Q: What does r²SCAN+rVV10 give for a surface Ru atom (bonded to 9 Ru, and to O of the adsorbate; level with the adsorbate-free surface's top heavy atom; one of 2 alike) beside intact adsorbed SO2 on adsorbate-free Ru(0001) (surface concentration Γ = 0.99 nm⁻²)?
A: The d_min(Ru–Ru) is 2.57 Å, the length of the longest ruthenium–ruthenium bond is 2.77 Å and the Ru(surface)-O(adsorbate) bond distance is 2.08 Å.